{"compound": "GeSi2", "space_group": "Imm2", "system": "(010) surface, 11.8 Å film, hydrogen-capped", "method": "PBE+rVV10L", "ionization potential [eV]": 4.59}
{"compound": "ferroelectric lithium metatantalate", "space_group": "R3c", "system": "(11-20) surface, 7.7 Å thick layer", "method": "DFT (PBEsol)", "ionization potential [eV]": 7.02}